## SrMg4In8 (space group C2/m), neutral In-on-Mg antisite defect (In_Mg), 26-atom cell, from the pure elements
MACE-MPA-0 (machine-learned potential) results
ΔEf: 0.32 eV

## Ti5Ni4P4 (space group P-1), neutral Ti monovacancy (V_Ti) (11-fold site), 26-atom cell, from the pure elements
LDA results
remark: doubtful: it includes the strain energy of another functional's geometry
ΔEf: 3.78 eV

## Hf3Ta2Ge3 (space group P63/mcm), neutral Ne at an interstitial site (Ne_i), 32-atom cell, from the pure elements
LDA results
remark: doubtful: it includes the strain energy of another functional's geometry
ΔEf: 3.28 eV

## tetragonal germanium monophosphide, neutral H at an interstitial site (H_i), 32-atom cell, P-rich
mBEEF results
remark: doubtful: it includes the strain energy of another functional's geometry
ΔEf: 0.77 eV

## Ca2HfTaN4 (space group P2/m), neutral N interstitial, 32-atom cell, from the pure elements
r2SCAN results
ΔEf: 2.66 eV

## ordered Hf0.5Zr0.5OSe (space group Pmm2), neutral H at an interstitial site (H_i), 24-atom cell, from the pure elements
rSCAN results
remark: doubtful: it includes the strain energy of another functional's geometry
ΔEf: -0.03 eV

## GdCo2Ge2 (space group I4/mmm), neutral Co monovacancy (V_Co), 30-atom cell, from the pure elements
r2SCAN results
remark: doubtful
ΔEf: 0.57 eV

## TiAgCuAl (space group P4mm), neutral Cu-on-Ti antisite defect (Cu_Ti), 32-atom cell, from the pure elements
MACE-MPA-0 (machine-learned potential) results
ΔEf: 0.81 eV

## TaV2Mn3 (space group P4/mmm), neutral Mn vacancy (next to 6 Mn, 4 Ta and 4 V), 24-atom cell, from the pure elements
AM05 results
remark: doubtful: it includes the strain energy of another functional's geometry
ΔEf: 2.58 eV

## titanium monosilicide (TiSi) (space group Cmmm), neutral Si monovacancy (V_Si), 32-atom cell, Ti-rich
r2SCAN+rVV10 results
ΔEf: 0.87 eV

## Pd5AuAs (space group P4/mmm), neutral Au monovacancy (V_Au), 28-atom cell, from the pure elements
r2SCAN results
ΔEf: 1.74 eV

## Sr2Au (space group Pnnm), neutral Sr self-interstitial (Sr_i), 24-atom cell, Au-rich
PET-MAD-S 1.6 (machine-learned potential) results
ΔEf: 1.35 eV

## TiClI2 (space group Cmcm), neutral Ti monovacancy (V_Ti), 32-atom cell, from the pure elements
MACE-MPA-0+D3(BJ) (machine-learned potential) results
ΔEf: 2.16 eV

## Ba3SbO6 (space group R-3), neutral O monovacancy (V_O), 30-atom cell, from the pure elements
PBEsol results
ΔEf: -0.71 eV

## CaNiGa6 (space group P4/mmm), neutral Ga vacancy (9-fold site), 32-atom cell, from the pure elements
PBEsol results
ΔEf: 1.22 eV

## AgNCO (space group Cmcm), neutral N monovacancy (V_N), 32-atom cell, from the pure elements
LDA results
remark: doubtful: it includes the strain energy of another functional's geometry
ΔEf: -0.45 eV